c-silicon, B substitutional adjacent to a S substitutional, charge 0, spin 1/2, about C3v symmetry, nucleus: Si with 4 Si at 2.35 to 2.38 Å, 3.79 Å from the atom with the most spin, mean of 6 alike | HSE06 (remark: probably depends on the cell's size) | Voronoi spin population of the atom: 0.011 electrons | local s-channel spin population (PAW-sphere projection): 0.001 electrons | p contribution to the site's PAW-sphere spin magnetisation: 0.002 electrons